When NbWMn2 (P4/mmm) (P4/mmm order with 67% unlike pairs) is calculated with GGA-PBEsol, the bulk modulus is 277 GPa.